Computed values

Within DFT-PBEsol, orthorhombic NaSb3O4Br2 (Amm2, #38) is found to have a calculated band gap of 1.6 eV.